Relaxed structures from a DFT study of interstitial H at the Σ5 (210)[001] symmetric tilt grain boundary in diamond-cubic Si

They can include metastable forms and reference structures, such as a clean host or a free molecule. Learned potentials proposed many of the starting structures, and made any amorphous part.

A periodic cell (HSi144, net moment 0.2 μB), relaxed in r2SCAN:
145
Lattice="8.1664 6.0868 0 -8.1664 6.0868 0 0 0 29.2771" pbc="T T T"
Si -0.829 4.511 0.743
Si 4.617 4.511 0.742
Si 1.893 10.598 0.747
Si -7.608 6.396 1.091
Si -2.163 6.395 1.094
Si 3.283 6.395 1.089
Si 1.834 2.109 1.846
Si -0.888 8.195 1.848
Si 4.557 8.196 1.847
Si -4.982 3.874 2.566
Si 0.463 3.875 2.564
Si -2.259 9.961 2.562
Si -3.582 5.745 2.938
Si 1.864 5.747 2.933
Si 7.307 5.746 2.936
Si -4.936 7.552 3.63
Si 0.51 7.551 3.631
Si 5.954 7.552 3.632
Si -0.896 3.287 4.35
Si -3.618 9.372 4.345
Si 1.825 9.372 4.352
Si -2.253 5.149 4.817
Si 3.196 5.151 4.809
Si 0.469 11.238 4.815
Si -6.316 6.948 5.457
Si -0.87 6.945 5.455
Si 4.574 6.948 5.458
Si 0.498 2.675 6.133
Si -2.224 8.76 6.127
Si 3.219 8.76 6.136
Si 1.851 4.54 6.646
Si -3.602 4.54 6.656
Si -0.88 10.627 6.652
Si -4.969 6.347 7.298
Si 0.481 6.339 7.292
Si 5.919 6.345 7.301
Si -0.881 2.065 7.944
Si -3.597 8.149 7.94
Si 1.841 8.146 7.946
Si -2.228 3.93 8.471
Si 3.227 3.933 8.461
Si 0.498 10.018 8.463
Si -6.315 5.743 9.139
Si -0.857 5.736 9.136
Si 4.581 5.744 9.15
Si 0.472 1.456 9.778
Si -2.227 7.537 9.76
Si 3.189 7.535 9.784
Si 1.823 3.322 10.235
Si -0.89 9.408 10.249
Si -3.63 3.317 10.252
Si -4.94 5.144 10.966
Si 0.518 5.135 10.97
Si 5.969 5.148 10.978
Si -3.565 6.95 11.615
Si -0.847 0.878 11.663
Si 1.866 6.94 11.669
Si -2.278 2.719 12.04
Si 3.255 2.738 11.951
Si 0.469 8.815 12.032
Si -0.937 4.513 12.716
Si 4.575 4.495 12.762
Si 1.83 10.587 12.756
Si -7.606 6.311 13.513
Si -2.172 6.313 13.477
Si 3.271 6.277 13.519
Si 2.144 1.918 13.783
Si -0.813 8.175 13.854
Si 4.584 8.176 13.857
H 1.119 3.015 14.285
Si -2.617 9.548 14.619
Si 2.794 9.567 14.623
Si -0.391 3.816 14.85
Si -1.828 2.08 15.433
Si -4.357 8.106 15.403
Si 0.994 8.179 15.383
Si -3.002 6.205 15.731
Si 2.316 6.289 15.736
Si 7.782 6.332 15.73
Si -4.386 4.484 16.489
Si 1.041 4.508 16.532
Si -1.66 10.596 16.473
Si 2.428 2.698 17.152
Si -0.294 8.822 17.202
Si -3.086 2.693 17.261
Si 1.021 0.855 17.583
Si -1.664 6.929 17.59
Si 3.706 6.907 17.614
Si -5.787 5.136 18.269
Si -0.331 5.134 18.329
Si 5.1 5.123 18.268
Si -1.671 3.308 19.001
Si 3.774 3.302 18.961
Si 1.063 9.4 18.992
Si -3.03 7.531 19.447
Si -0.31 1.448 19.463
Si 2.393 7.522 19.485
Si -4.408 5.736 20.098
Si 6.477 5.732 20.098
Si 1.032 5.728 20.152
Si -3.058 3.923 20.786
Si 2.401 3.913 20.771
Si -0.331 10.01 20.776
Si 1.045 2.054 21.298
Si -1.681 8.144 21.291
Si 3.763 8.141 21.304
Si -5.752 6.338 21.942
Si 5.135 6.337 21.943
Si -0.323 6.342 21.969
Si -1.685 4.532 22.602
Si 3.772 4.528 22.587
Si 1.046 10.621 22.589
Si -0.33 2.668 23.111
Si -3.048 8.752 23.111
Si 2.389 8.754 23.116
Si -4.407 6.942 23.787
Si 1.034 6.945 23.799
Si 6.482 6.941 23.786
Si -3.031 5.144 24.437
Si 2.418 5.143 24.424
Si -0.302 11.232 24.428
Si -4.385 3.28 24.9
Si 1.062 3.281 24.895
Si -1.656 9.366 24.895
Si -5.787 7.548 25.613
Si -0.343 7.549 25.623
Si 5.102 7.547 25.613
Si -7.142 5.743 26.308
Si -1.699 5.743 26.313
Si 3.747 5.741 26.304
Si -0.297 3.872 26.68
Si 5.149 3.871 26.678
Si 2.423 9.958 26.684
Si -1.669 2.107 27.398
Si -4.391 8.194 27.398
Si 1.053 8.194 27.404
Si -0.393 0.307 28.152
Si -3.117 6.394 28.156
Si 2.33 6.393 28.151
Si -4.451 4.51 28.503
Si 0.994 4.51 28.5
Si -1.727 10.596 28.499
Si -2.639 3.13 29.261
Si 2.805 3.13 29.26
Si 0.083 9.217 29.264

A periodic cell (HSi144), relaxed in r2SCAN:
145
Lattice="8.1664 6.0868 0 -8.1664 6.0868 0 0 0 29.2771" pbc="T T T"
Si -2.72 2.882 -0.003
Si 2.724 2.881 -0.001
Si 0.002 8.969 0.001
Si -0.911 4.264 0.757
Si 4.533 4.263 0.76
Si 1.811 10.351 0.759
Si -7.693 6.146 1.109
Si -2.248 6.146 1.109
Si 3.195 6.145 1.109
Si 1.746 1.862 1.862
Si -0.975 7.948 1.863
Si 4.468 7.948 1.86
Si 0.371 3.624 2.58
Si -2.35 9.711 2.585
Si 3.095 9.711 2.581
Si -3.672 5.498 2.952
Si 1.771 5.496 2.953
Si 7.216 5.497 2.952
Si -5.029 7.301 3.648
Si 0.415 7.301 3.65
Si 5.856 7.3 3.646
Si -0.996 3.035 4.362
Si -3.716 9.122 4.369
Si 1.731 9.123 4.365
Si -2.35 4.9 4.833
Si 3.092 4.898 4.835
Si 0.373 10.986 4.833
Si -6.414 6.697 5.473
Si -0.971 6.697 5.475
Si 4.472 6.697 5.472
Si 0.39 2.419 6.146
Si -2.326 8.507 6.155
Si 3.118 8.508 6.151
Si -3.703 4.289 6.671
Si 1.731 4.287 6.667
Si -0.98 10.375 6.669
Si -5.072 6.091 7.317
Si 0.368 6.093 7.32
Si 5.814 6.089 7.314
Si -0.985 1.809 7.959
Si -3.704 7.893 7.968
Si 1.738 7.897 7.962
Si -2.329 3.675 8.484
Si 3.104 3.667 8.474
Si 0.391 9.762 8.483
Si 4.451 5.48 9.142
Si -6.42 5.488 9.158
Si -0.978 5.488 9.165
Si 0.359 1.19 9.796
Si -2.359 7.283 9.812
Si 3.089 7.284 9.796
Si -3.725 3.065 10.265
Si 1.714 3.057 10.266
Si -1.001 9.146 10.269
Si -5.038 4.886 10.982
Si 0.409 4.882 10.985
Si 5.814 4.861 10.964
Si 7.157 6.67 11.643
Si -3.683 6.681 11.701
Si 1.773 6.682 11.677
Si 3.088 2.473 12.049
Si 0.379 8.554 12.04
Si -2.367 2.476 12.051
Si -0.994 4.244 12.764
Si 4.441 4.243 12.782
Si 1.744 10.32 12.766
Si -7.804 5.974 13.475
Si -2.248 6.049 13.533
Si 3.184 6.05 13.527
Si 1.543 1.863 13.673
Si -0.881 7.913 13.873
Si 4.522 7.928 13.877
H -5.439 7.344 14.639
Si -2.646 9.335 14.608
Si 2.727 9.318 14.64
Si -0.071 3.249 14.669
Si -1.832 1.823 15.406
Si 0.933 7.927 15.402
Si -4.255 7.944 15.607
Si 7.705 6.046 15.744
Si -3.069 5.971 15.803
Si 2.271 6.048 15.751
Si -4.456 4.233 16.513
Si 1.01 4.242 16.495
Si -1.721 10.329 16.513
Si -3.093 2.465 17.237
Si 2.365 2.472 17.228
Si -0.346 8.562 17.226
Si -7.196 6.68 17.576
Si -1.702 6.669 17.636
Si 3.68 6.68 17.602
Si -5.842 4.885 18.295
Si -0.362 4.859 18.315
Si 5.042 4.881 18.292
Si -1.714 3.058 19.01
Si 3.737 3.057 19.013
Si 1.011 9.151 19.014
Si -0.356 1.195 19.465
Si -3.075 7.277 19.481
Si 2.361 7.283 19.482
Si -4.461 5.487 20.12
Si 1 5.478 20.137
Si 6.429 5.486 20.113
Si -3.106 3.675 20.793
Si 2.348 3.667 20.803
Si -0.386 9.762 20.793
Si 0.989 1.805 21.309
Si -1.73 7.895 21.318
Si 3.712 7.896 21.315
Si -5.81 6.091 21.96
Si -0.364 6.089 21.962
Si 5.082 6.093 21.956
Si -1.736 4.288 22.608
Si 3.721 4.286 22.611
Si 0.987 10.375 22.606
Si -0.39 2.42 23.121
Si -3.107 8.505 23.131
Si 2.331 8.508 23.125
Si -4.469 6.697 23.804
Si 0.977 6.696 23.805
Si 6.42 6.697 23.802
Si -3.09 4.899 24.443
Si 2.358 4.898 24.441
Si -0.367 10.986 24.443
Si 0.998 3.035 24.907
Si -1.721 9.121 24.914
Si 3.718 9.122 24.91
Si -5.855 7.301 25.627
Si -0.407 7.3 25.63
Si 5.034 7.301 25.626
Si -7.212 5.498 26.324
Si -1.767 5.497 26.324
Si 3.678 5.497 26.324
Si -0.368 3.624 26.691
Si -3.089 9.711 26.695
Si 2.353 9.712 26.694
Si -1.743 1.862 27.412
Si -4.464 7.949 27.414
Si 0.981 7.948 27.416
Si -3.191 6.147 28.167
Si 2.253 6.146 28.167
Si 7.696 6.147 28.167
Si -4.529 4.265 28.517
Si 0.915 4.263 28.515
Si -1.807 10.351 28.519

A periodic cell (HSi144, net moment 1 μB), relaxed in r2SCAN:
145
Lattice="8.1664 6.0868 0 -8.1664 6.0868 0 0 0 29.2771" pbc="T T T"
Si -3.027 3.024 0.445
Si -0.307 9.115 0.448
Si 2.415 3.027 0.452
Si -1.216 4.402 1.206
Si 4.225 4.407 1.215
Si 1.508 10.491 1.206
Si 0.175 0.202 1.553
Si -2.548 6.287 1.552
Si 2.892 6.291 1.556
Si 1.448 2.001 2.31
Si -1.273 8.087 2.307
Si 4.172 8.088 2.308
Si 0.076 3.765 3.026
Si -2.644 9.851 3.025
Si 2.801 9.852 3.024
Si -3.964 5.635 3.394
Si 1.478 5.636 3.397
Si 6.924 5.635 3.394
Si -5.318 7.44 4.088
Si 0.126 7.441 4.088
Si 5.571 7.44 4.089
Si -1.279 3.172 4.81
Si 4.164 3.173 4.806
Si 1.444 9.259 4.808
Si -2.633 5.037 5.271
Si 2.811 5.037 5.272
Si 0.089 11.124 5.27
Si -6.695 6.832 5.91
Si -1.25 6.832 5.911
Si 4.194 6.831 5.913
Si 0.118 2.557 6.589
Si -2.603 8.646 6.579
Si 2.84 8.644 6.588
Si -3.978 4.422 7.108
Si 1.466 4.422 7.109
Si -1.258 10.509 7.105
Si -5.346 6.227 7.748
Si 0.099 6.226 7.751
Si 5.542 6.226 7.754
Si -1.254 1.941 8.4
Si -3.975 8.031 8.384
Si 1.469 8.028 8.4
Si -2.598 3.809 8.917
Si 2.849 3.807 8.916
Si 0.121 9.895 8.912
Si -6.69 5.617 9.585
Si -1.24 5.62 9.592
Si 4.203 5.618 9.597
Si 0.101 1.327 10.234
Si -2.622 7.422 10.211
Si 2.824 7.416 10.236
Si -3.986 3.193 10.7
Si 1.46 3.189 10.698
Si -1.265 9.279 10.697
Si -5.31 5.012 11.406
Si 0.153 5.013 11.41
Si 5.587 5.009 11.421
Si -3.953 6.822 12.069
Si 1.503 6.819 12.117
Si 6.948 6.811 12.114
Si -2.613 2.597 12.476
Si 2.819 2.599 12.486
Si 0.1 8.69 12.481
Si -1.233 4.357 13.188
Si 4.193 4.362 13.206
Si 1.473 10.456 13.2
Si -2.525 6.162 13.877
Si -7.968 6.166 13.966
Si 2.93 6.171 13.962
Si 1.541 1.958 14.318
Si -1.19 8.039 14.298
Si 4.27 8.055 14.301
Si -0.272 3.347 15.07
Si -2.998 9.421 15.065
Si 2.464 9.432 15.05
Si -2.086 1.971 15.833
Si -4.784 8.023 15.831
Si 0.652 8.051 15.8
Si -3.459 6.11 16.067
Si 1.979 6.166 16.18
Si 7.404 6.167 16.181
Si 0.742 4.334 16.928
Si -4.751 4.366 16.929
Si -2.049 10.453 16.932
Si -1.8 6.696 17.635
Si -0.625 8.715 17.608
Si -3.385 2.602 17.652
Si 2.094 2.564 17.653
Si 0.647 0.734 18.033
Si 3.381 6.821 18.032
Si -6.161 5.021 18.717
Si -0.66 4.971 18.698
Si 4.732 5.015 18.732
H -2.867 7.094 18.883
Si -2.042 3.208 19.442
Si 0.686 9.281 19.443
Si 3.34 3.262 19.483
Si -0.685 1.343 19.914
Si 2.046 7.425 19.912
Si -3.625 7.524 20.237
Si -4.859 5.596 20.616
Si 6.099 5.634 20.56
Si 0.623 5.665 20.564
Si -3.431 3.822 21.237
Si -0.71 9.912 21.231
Si 1.959 3.858 21.259
Si 0.649 1.958 21.763
Si 3.384 8.043 21.757
Si -2.057 8.078 21.849
Si -6.18 6.226 22.444
Si -0.71 6.245 22.416
Si 4.75 6.238 22.405
Si -2.07 4.435 23.057
Si 3.368 4.447 23.058
Si 0.631 10.508 23.076
Si -0.724 2.567 23.576
Si -3.456 8.678 23.623
Si 2.003 8.653 23.572
Si -4.802 6.842 24.26
Si 0.645 6.845 24.254
Si 6.087 6.841 24.253
Si -3.419 5.045 24.895
Si 2.025 5.051 24.9
Si -0.711 11.127 24.909
Si 0.673 3.181 25.358
Si -2.064 9.276 25.4
Si 3.393 9.267 25.357
Si -6.18 7.447 26.084
Si -0.737 7.449 26.081
Si 4.709 7.447 26.078
Si -7.534 5.641 26.775
Si -2.087 5.641 26.772
Si 3.353 5.645 26.78
Si -0.685 3.77 27.143
Si 2.034 9.856 27.142
Si 4.747 3.775 27.174
Si -2.057 2.005 27.859
Si -4.785 8.089 27.871
Si 0.661 8.093 27.863
Si -3.505 6.289 28.616
Si 1.936 6.294 28.62
Si 7.384 6.293 28.618
Si -4.838 4.404 28.962
Si 0.606 4.406 28.964
Si -2.118 10.501 28.98

A periodic cell (HSi144), relaxed in r2SCAN:
145
Lattice="8.1664 6.0868 0 -8.1664 6.0868 0 0 0 29.2771" pbc="T T T"
Si -2.723 2.898 0.001
Si 2.722 2.898 0.001
Si -0.001 8.988 -0.002
Si -0.914 4.28 0.76
Si 4.53 4.281 0.758
Si 1.808 10.368 0.759
Si -7.695 6.164 1.109
Si -2.251 6.163 1.108
Si 3.194 6.163 1.11
Si 1.746 1.879 1.863
Si -0.978 7.967 1.857
Si 4.467 7.966 1.864
Si 0.373 3.643 2.582
Si -2.349 9.731 2.58
Si 3.094 9.73 2.581
Si -3.672 5.515 2.952
Si 1.772 5.516 2.951
Si 7.216 5.516 2.951
Si -5.028 7.32 3.648
Si 0.416 7.324 3.637
Si 5.861 7.32 3.648
Si -0.991 3.054 4.366
Si -3.715 9.143 4.363
Si 1.73 9.142 4.364
Si -2.347 4.919 4.831
Si 3.096 4.92 4.831
Si 0.374 11.006 4.832
Si -6.411 6.716 5.472
Si -0.97 6.725 5.455
Si 4.477 6.716 5.473
Si 0.399 2.44 6.15
Si -2.325 8.531 6.145
Si 3.121 8.528 6.146
Si -3.702 4.307 6.667
Si 1.743 4.31 6.667
Si -0.978 10.395 6.668
Si -5.069 6.111 7.316
Si 0.379 6.125 7.287
Si 5.818 6.11 7.317
Si -0.978 1.826 7.959
Si -3.706 7.922 7.955
Si 1.745 7.92 7.959
Si -2.325 3.691 8.476
Si 3.116 3.699 8.481
Si 0.396 9.781 8.48
Si -0.988 5.526 9.11
Si -6.412 5.5 9.159
Si 4.476 5.504 9.163
Si 0.371 1.208 9.796
Si -2.361 7.312 9.792
Si 3.094 7.3 9.8
Si -3.711 3.079 10.267
Si 1.716 3.078 10.259
Si -0.995 9.167 10.264
Si 0.414 4.93 10.899
Si -5.035 4.894 10.986
Si 5.853 4.892 10.989
Si -3.703 6.72 11.664
Si 1.768 6.699 11.681
Si 7.238 6.675 11.685
Si 0.365 8.566 12.047
Si -2.368 2.427 12.058
Si 3.068 2.507 12.056
Si -1.164 4.365 12.525
Si 4.468 4.244 12.781
Si 1.746 10.317 12.771
Si -7.694 6.018 13.53
Si 3.177 6.029 13.526
Si -2.31 6.108 13.518
H -0.132 4.207 13.775
Si 1.846 1.78 13.897
Si -0.91 7.938 13.879
Si 4.497 7.922 13.885
Si -2.717 9.307 14.645
Si 2.708 9.303 14.648
Si 0.094 3.028 14.874
Si -1.854 1.801 15.404
Si -4.505 7.914 15.418
Si 0.907 7.913 15.405
Si -3.18 6.027 15.77
Si 2.253 6.036 15.755
Si 7.707 6.034 15.758
Si -4.472 4.233 16.508
Si -1.747 10.322 16.511
Si 1.029 4.236 16.605
Si -3.101 2.473 17.24
Si -0.37 8.559 17.229
Si 2.392 2.449 17.26
Si -7.21 6.687 17.605
Si -1.758 6.682 17.606
Si 3.67 6.684 17.601
Si -5.857 4.882 18.3
Si -0.412 4.887 18.336
Si 5.035 4.887 18.3
Si -1.729 3.06 19.021
Si 3.744 3.061 19.039
Si 0.992 9.15 19.015
Si -0.369 1.201 19.485
Si -3.08 7.278 19.493
Si 2.348 7.289 19.484
Si -4.474 5.49 20.124
Si 0.977 5.495 20.145
Si 6.415 5.494 20.123
Si -3.121 3.679 20.802
Si 2.332 3.679 20.805
Si -0.398 9.768 20.798
Si 0.98 1.816 21.321
Si -1.736 7.899 21.327
Si 3.699 7.902 21.32
Si -5.82 6.099 21.964
Si -0.372 6.099 21.98
Si 5.068 6.099 21.964
Si -1.745 4.295 22.613
Si 3.702 4.296 22.616
Si 0.976 10.383 22.61
Si -0.4 2.429 23.131
Si -3.121 8.515 23.132
Si 2.32 8.516 23.131
Si -4.478 6.706 23.807
Si 0.969 6.707 23.818
Si 6.41 6.706 23.807
Si -3.098 4.909 24.448
Si -0.376 10.996 24.446
Si 2.349 4.909 24.451
Si 0.989 3.046 24.914
Si -1.732 9.133 24.915
Si 3.711 9.133 24.913
Si -5.862 7.313 25.631
Si -0.418 7.314 25.636
Si 5.026 7.313 25.631
Si -7.219 5.51 26.326
Si -1.774 5.51 26.328
Si 3.671 5.51 26.33
Si -0.374 3.638 26.697
Si -3.096 9.725 26.697
Si 2.347 9.725 26.696
Si -1.749 1.876 27.416
Si -4.471 7.962 27.416
Si 0.974 7.962 27.418
Si -3.198 6.16 28.169
Si 2.248 6.161 28.17
Si 7.692 6.162 28.168
Si -4.534 4.278 28.518
Si 0.911 4.278 28.519
Si -1.811 10.367 28.517

A periodic cell (HSi144, net moment 0.6 μB), relaxed in r2SCAN:
145
Lattice="8.1664 6.0868 0 -8.1664 6.0868 0 0 0 29.2771" pbc="T T T"
Si -2.732 2.888 0
Si -0.011 8.974 0.002
Si -0.924 4.273 0.754
Si 4.517 4.269 0.756
Si 1.797 10.357 0.759
Si -7.711 6.151 1.101
Si -2.261 6.154 1.107
Si 3.183 6.153 1.109
Si 1.723 1.874 1.834
Si -0.989 7.955 1.863
Si 4.457 7.955 1.862
Si 0.359 3.634 2.576
Si -2.365 9.717 2.58
Si 3.083 9.718 2.581
Si -3.686 5.506 2.946
Si 7.201 5.503 2.945
Si 1.759 5.505 2.951
Si -5.051 7.316 3.603
Si 0.403 7.308 3.648
Si 5.849 7.309 3.647
Si -1.007 3.05 4.36
Si -3.744 9.123 4.35
Si 1.717 9.13 4.363
Si -2.362 4.912 4.83
Si 3.083 4.907 4.83
Si 0.358 10.992 4.823
Si -6.435 6.725 5.421
Si -0.977 6.702 5.476
Si 4.465 6.704 5.472
Si 0.385 2.438 6.143
Si -2.36 8.5 6.13
Si 3.11 8.518 6.146
Si -1.023 10.368 6.634
Si -3.723 4.305 6.664
Si 1.74 4.296 6.672
Si -5.076 6.137 7.234
Si 0.375 6.1 7.32
Si 5.809 6.1 7.314
Si -1.013 1.842 7.945
Si -3.703 7.903 7.977
Si 1.752 7.901 7.966
Si 0.331 9.725 8.433
Si -2.343 3.712 8.472
Si 3.12 3.683 8.485
Si -6.67 5.604 8.835
Si -0.956 5.49 9.17
Si 4.481 5.491 9.166
Si 0.31 1.256 9.793
Si -2.335 7.282 9.811
Si 3.099 7.284 9.811
H -5.707 5.238 10.104
Si -3.643 3.006 10.287
Si 1.747 3.056 10.274
Si -0.984 9.153 10.287
Si 0.431 4.875 10.997
Si 5.864 4.881 10.997
Si -4.743 4.759 11.331
Si 1.79 6.675 11.696
Si 7.25 6.654 11.713
Si -3.579 6.72 11.759
Si -2.307 2.441 12.088
Si 3.103 2.456 12.066
Si 0.406 8.555 12.059
Si -0.95 4.226 12.792
Si 4.479 4.224 12.786
Si 1.781 10.283 12.866
Si 3.206 6.021 13.544
Si -7.659 6.016 13.552
Si -2.179 6.047 13.579
Si 1.832 1.819 13.896
Si -0.858 7.934 13.909
Si 4.549 7.899 13.901
Si -2.698 9.295 14.646
Si 0.021 3.198 14.652
Si 2.75 9.265 14.71
Si -1.789 1.817 15.414
Si -4.507 7.914 15.411
Si 0.937 7.906 15.447
Si -3.171 6.035 15.774
Si 2.262 6.015 15.765
Si 7.715 6.023 15.765
Si -4.438 4.233 16.537
Si 0.986 4.219 16.518
Si -1.735 10.315 16.515
Si -3.075 2.458 17.239
Si 2.364 2.46 17.233
Si -0.369 8.551 17.25
Si -7.202 6.677 17.607
Si -1.764 6.679 17.619
Si 3.681 6.678 17.605
Si -5.85 4.874 18.308
Si -0.408 4.871 18.302
Si 5.036 4.875 18.3
Si -1.722 3.052 19.025
Si 3.719 3.056 19.02
Si 0.997 9.144 19.027
Si -0.366 1.189 19.485
Si -3.096 7.278 19.492
Si 2.351 7.277 19.484
Si -4.476 5.483 20.133
Si 0.969 5.482 20.126
Si 6.413 5.483 20.126
Si -3.122 3.669 20.803
Si 2.323 3.67 20.801
Si -0.4 9.759 20.805
Si 0.976 1.805 21.323
Si -1.747 7.893 21.326
Si 3.696 7.892 21.323
Si -5.825 6.088 21.971
Si -0.38 6.088 21.967
Si 5.065 6.088 21.966
Si -1.75 4.286 22.614
Si 3.694 4.286 22.613
Si 0.971 10.374 22.616
Si -0.405 2.419 23.131
Si -3.128 8.507 23.133
Si 2.316 8.506 23.132
Si -4.484 6.696 23.81
Si 0.96 6.696 23.81
Si 6.404 6.696 23.809
Si -3.105 4.899 24.448
Si 2.341 4.899 24.448
Si -0.383 10.986 24.449
Si 0.982 3.037 24.913
Si -1.739 9.123 24.915
Si 3.704 9.123 24.915
Si -5.871 7.302 25.63
Si -0.425 7.302 25.633
Si 5.019 7.303 25.632
Si -7.227 5.499 26.327
Si -1.783 5.5 26.327
Si 3.663 5.5 26.328
Si -0.384 3.628 26.694
Si -3.105 9.713 26.696
Si 2.34 9.715 26.697
Si -1.757 1.865 27.416
Si -4.48 7.951 27.411
Si 0.965 7.954 27.417
Si 7.679 6.147 28.164
Si -3.207 6.152 28.168
Si 2.24 6.155 28.168
Si -4.542 4.268 28.519
Si 0.9 4.276 28.511
Si -1.822 10.352 28.518
Si 2.707 2.894 29.262

A periodic cell (HSi144, net moment 0.2 μB), relaxed in r2SCAN:
145
Lattice="8.1664 6.0868 0 -8.1664 6.0868 0 0 0 29.2771" pbc="T T T"
Si 2.724 2.874 -0.002
Si -0.91 4.253 0.757
Si 4.535 4.253 0.759
Si 1.813 10.341 0.758
Si -7.689 6.138 1.108
Si -2.245 6.137 1.106
Si 3.199 6.138 1.105
Si 1.753 1.851 1.861
Si -0.969 7.938 1.858
Si 4.475 7.938 1.859
Si 0.379 3.615 2.578
Si -2.34 9.7 2.579
Si 3.101 9.701 2.579
Si -3.664 5.486 2.949
Si 1.779 5.487 2.947
Si 7.224 5.487 2.951
Si -5.018 7.291 3.645
Si 0.424 7.292 3.643
Si 5.869 7.292 3.644
Si -0.982 3.025 4.363
Si -3.7 9.109 4.365
Si 1.74 9.11 4.364
Si -2.338 4.889 4.828
Si 3.111 4.887 4.821
Si 0.384 10.974 4.83
Si -6.401 6.684 5.469
Si -0.958 6.687 5.469
Si 4.487 6.685 5.468
Si 0.412 2.41 6.144
Si 3.132 8.496 6.147
Si -2.311 8.497 6.153
Si -3.686 4.272 6.663
Si 1.761 4.277 6.653
Si -0.963 10.362 6.671
Si -5.056 6.075 7.31
Si 0.399 6.08 7.299
Si 5.833 6.079 7.309
Si -0.965 1.796 7.954
Si -3.702 7.883 7.958
Si 1.758 7.885 7.959
Si -2.311 3.661 8.472
Si 3.134 3.666 8.463
Si 0.414 9.754 8.485
Si -0.961 5.482 9.127
Si 4.486 5.465 9.147
Si -6.394 5.481 9.159
Si 0.377 1.181 9.798
Si 3.105 7.249 9.789
Si -2.308 7.274 9.757
Si -3.697 3.013 10.246
Si 1.674 3.1 10.202
Si -0.977 9.142 10.271
Si -5.022 4.804 10.967
Si 0.398 4.907 10.972
Si 5.865 4.871 10.971
Si -3.405 6.352 11.625
Si 1.79 6.676 11.681
Si 7.213 6.675 11.673
H -4.376 7.602 11.949
Si -2.346 2.465 12.051
Si 2.834 2.823 12.146
Si 0.386 8.548 12.051
Si -0.926 4.186 12.779
Si 4.492 4.306 12.799
Si 1.749 10.32 12.774
Si -7.703 6.032 13.503
Si 3.202 6.078 13.546
Si -2.156 5.969 13.588
Si 1.771 1.833 13.93
Si -0.898 7.914 13.875
Si 4.532 7.961 13.885
Si -2.719 9.282 14.624
Si 2.722 9.323 14.645
Si -0.007 3.195 14.685
Si -1.828 1.834 15.413
Si -4.522 7.905 15.384
Si 0.918 7.933 15.402
Si 7.686 6.037 15.734
Si -3.188 6.025 15.764
Si 2.251 6.049 15.755
Si -4.473 4.235 16.517
Si 0.984 4.244 16.515
Si -1.753 10.317 16.49
Si -3.108 2.467 17.238
Si 2.355 2.468 17.211
Si -0.378 8.56 17.221
Si -7.224 6.688 17.582
Si -1.769 6.685 17.602
Si 3.664 6.684 17.604
Si -5.87 4.887 18.293
Si -0.415 4.881 18.298
Si 5.025 4.878 18.282
Si -1.736 3.061 19.012
Si 3.711 3.056 19.003
Si 0.983 9.149 19.008
Si -0.379 1.196 19.469
Si -3.1 7.281 19.478
Si 2.337 7.284 19.479
Si -4.485 5.487 20.117
Si 0.961 5.486 20.123
Si 6.405 5.485 20.109
Si -3.129 3.675 20.794
Si 2.318 3.671 20.788
Si -0.407 9.761 20.792
Si 0.97 1.806 21.309
Si -1.752 7.894 21.315
Si 3.691 7.894 21.313
Si -5.829 6.09 21.96
Si -0.385 6.089 21.963
Si 5.061 6.088 21.954
Si -1.754 4.285 22.607
Si 3.693 4.284 22.601
Si 0.97 10.372 22.605
Si -0.407 2.417 23.122
Si -3.128 8.505 23.126
Si 2.315 8.505 23.126
Si -4.484 6.692 23.803
Si 0.961 6.692 23.804
Si 6.405 6.691 23.798
Si -3.103 4.895 24.444
Si 2.343 4.894 24.44
Si -0.381 10.982 24.442
Si 0.986 3.03 24.907
Si -1.736 9.117 24.909
Si 3.708 9.117 24.909
Si -5.865 7.296 25.628
Si -0.42 7.296 25.629
Si 5.024 7.295 25.625
Si -7.22 5.491 26.323
Si -1.775 5.49 26.323
Si 3.669 5.49 26.321
Si -0.375 3.618 26.693
Si -3.097 9.705 26.694
Si 2.346 9.706 26.694
Si -1.747 1.853 27.411
Si -4.47 7.941 27.412
Si 0.975 7.94 27.412
Si -3.195 6.139 28.167
Si 2.25 6.139 28.165
Si 7.693 6.139 28.167
Si -4.531 4.255 28.515
Si 0.915 4.255 28.514
Si -1.808 10.342 28.516
Si -2.72 2.874 29.273
Si 0.003 8.961 29.274
